First-principles data

ωB97X-D3(BJ) run on gaseous Sn(OMe)3⁺, singlet, cation of: trimethoxotin finished: Sn-O distance (center to ligand) = 1.887 Å, O-Sn-O angle = 120 degrees